Calculated properties

When In2AlGaTe4 (space group No. 156) is calculated with rSCAN (remark: doubtful: it includes the strain energy of another functional's geometry), the mixing energy relative to InGaTe2 and InAlTe2 in the P-6m2 structure is -2.924 meV per atom.